DFT results

Task: estimate the r2SCAN+rVV10 result for the (11-20) surface of NaTaSeS [P63mc].
Answer: ionization energy 3.75 eV

Q: What does r2SCAN+rVV10 give for a (10-14)-oriented calcite-type BaCO3 surface?
A: The ionization energy is 4.85 eV.

Q: What does r²SCAN give for a (100)-oriented Sr3SbBr3 surface [I4_132]?
A: The ionization energy is 3.83 eV.

Q: What does r²SCAN give for a (0001)-oriented rhombohedral CdSnO3 surface?
A: The ionization energy is 6.42 eV.

Q: What does r²SCAN give for the (-112) surface of Cs14Ag7Bi6AuCl42 [P-1]?
A: The ionization energy is 5.01 eV.

Q: What does r²SCAN give for the (001) surface of MgZnO2 [P4/nmm]?
A: The ionization energy is 5.14 eV.

Q: What does r2SCAN+rVV10 give for the (10-2) face of lithium thallium indium fluoride LiTl2In3F12 [P2_1/c]?
A: The ionization energy is 6.89 eV.

Task: estimate the r²SCAN result for the (102) face of cadmium beryllium telluride CdBe3Te4 [I-42m].
Answer: ionization energy 5.55 eV

Q: What does r²SCAN give for the (010) face of lutetium indium fluoride LuInF6 [P2_1/m]?
A: The ionization energy is 9.62 eV.

Q: What does r2SCAN+rVV10 give for a (010)-oriented Al3SbTe3 surface [Pc]?
A: The ionization energy is 5.27 eV.

Q: What does r²SCAN give for the (100) face of lithium niobium selenide Li3NbSe4 [Pna2_1]?
A: The ionization energy is 5.80 eV.

Q: What does r²SCAN give for a (010)-oriented CaLaMgTaO6 surface [Pc]?
A: The ionization energy is 6.38 eV.

Q: What does r²SCAN give for the (010) face of calcium gallium tantalum oxide Ca2GaTaO6 [P2_1/c]?
A: The ionization energy is 7.02 eV.

Experiment gives MgO (Fm-3m) an ionisation energy of 6.7 eV (MIES).
Q: What does r²SCAN give for the (10-10) surface of MgO [P63/mmc]?
A: The ionization energy is 5.37 eV.

Task: estimate the r²SCAN result for a (112)-oriented CrVO4-type InPO4 surface.
Answer: ionization energy 8.18 eV

Task: estimate the r²SCAN result for the (100) face of sodium lithium oxide NaLiO [Pnma].
Answer: ionization energy 3.90 eV